crystal, theory, remark, result, measured
hexagonal LaBr3(10-10) with a bcc Cs(110) overlayer, r2SCAN+rVV10 with HSE06 band edges, this method failed a lab check: a barrier's change between two metals on one substrate, electron barrier 0.539 eV; hole barrier 3.86 eV, -
mullite-type Bi2Al4O9(100) with a hexagonal Ta4AlC3(0001) overlayer, r2SCAN+rVV10 with HSE06 band edges, this method failed a lab check: a barrier's change between two metals on one substrate, electron barrier 2.25 eV; hole barrier 1.61 eV, -
1L GeS on an As(0001) electrode, r2SCAN+rVV10 with HSE06 band edges, "this method failed a lab check: a barrier's change between two contacts, against spectra", electron barrier 1.23 eV; hole barrier 1.17 eV, -
film of Ho on AlGaAs2(001), r2SCAN with HSE06 band edges, this method failed a lab check: a barrier's change between two contacts on one III–V crystal; this method failed a lab check: a barrier's change between two nitrides or other such compounds on Si or Ge; 4f levels left out, electron barrier 0.320 eV; hole barrier 1.42 eV, -
NiAl(110) in contact with polar orthorhombic hafnia-structured ZrO2(110), r2SCAN+rVV10 with HSE06 band edges, -, electron barrier 1.73 eV, -
monoclinic ZnAs2(100) with a fcc Au(111) overlayer, r2SCAN+rVV10 with HSE06 band edges, this method failed a lab check: a barrier's change between two metals on one substrate, electron barrier 0.687 eV; hole barrier 0.193 eV, -
"hexagonal MgTe(10-10) with a hexagonal Ti(0001) overlayer, coincidence cell 2", r2SCAN+rVV10 with HSE06 band edges, this method failed a lab check: a barrier's change between two metals on one substrate, electron barrier 0.732 eV; hole barrier 2.38 eV, -
film of Na on Si(110), r2SCAN with HSE06 band edges, -, electron barrier 0.689 eV; hole barrier 0.430 eV, "Na on Si: Schottky barrier for electrons = 0.43 eV (300 K, n-type)"